Calculated properties

Pr5Co19B6 in P6/mmm, no. 191, (10-11) facet
functional: r2SCAN
surface energy: 1.97 J/m2

Cd2Sn2As3P in C2, no. 5, (210) facet
functional: r²SCAN+rVV10
surface energy: 0.75 J/m2

TiOsGe in Ima2, no. 46
functional: r2SCAN
volume: 15.0 Å³/atom

B2 ScIr in Pm-3m, no. 221
functional: r2SCAN
magnetic moment: 0.00 μB/atom

Gd3SbO3 in C2/m
functional: r2SCAN
density: 7.89 g/cm³
energy above competing phases: 13 meV/atom
cohesive energy: 6.34 eV/atom

TiMoN2 in Pnma, no. 62
functional: r2SCAN
formation energy: -1.10 eV/atom

MgPd4Au4 in I4/mmm, no. 139
functional: r2SCAN
density: 14.17 g/cm³
energy above competing phases: 10 meV/atom
cohesive energy: 3.84 eV/atom
states at Fermi level: 0.32 per eV per atom

DyFeC2 in Amm2, no. 38
functional: r2SCAN
remark: 4f moments left out
largest atomic moment: 1.77 μB
magnetisation: 0.00 T
size of the spin polarisation at Fermi level: 0.00 %
lead of parallel spins over the best other order: -20 meV per magnetic atom

CaCu5-type YCu5
functional: r2SCAN
density: 7.74 g/cm³
energy above competing phases: -34 meV/atom
cohesive energy: 4.13 eV/atom
states at Fermi level: 0.47 per eV per atom

Na3Mg2SbS6 in C2/m, no. 12
functional: diffusion Monte Carlo on cohesion (with LDA's fixed nodes, against r²SCAN+rVV10)
correction by diffusion Monte Carlo to the cohesive energy: -0.12 eV per atom

Sn3Se4 in Cmmm, no. 65, (010) facet
functional: r²SCAN+rVV10
work function: 4.40 eV

YMnB in P4/nmm, no. 129
functional: r2SCAN
shear modulus: 53 GPa
Young's modulus: 130 GPa

Mg2CdSe3 in Cc, no. 9, (13-3) facet
functional: r2SCAN
surface energy: 0.49 J/m2

Ba4Fe4O11 in Amm2, no. 38
functional: r2SCAN
largest atomic moment: 3.76 μB
magnetisation: 0.00 T
lead of parallel spins over the best other order: -161 meV per magnetic atom

Cs2HfS3 in Cmcm, no. 63
functional: r2SCAN
formation energy: -1.77 eV/atom

NiPdGe in P4/nmm, no. 129
functional: r2SCAN
formation energy: -0.44 eV/atom